Calculated properties

When Co2PtAl4 (No. 166) is calculated with DFT (r2SCAN), the ρ_calc is 7.437 g/cm^3, the mean distance to the closest neighbouring atom is 2.427 angstrom, the unit cell dimension a is 4.082 angstrom, the unit cell dimension c is 19.53 angstrom and the average nearest-neighbor distance at the 14-coordinate Pt site is 2.681 angstrom.
When HfTa5Si4 (No. 83) is calculated with DFT (LDA), the electronic density of states near the Fermi level (within about 0.2 eV) is 0.510 states/eV per atom.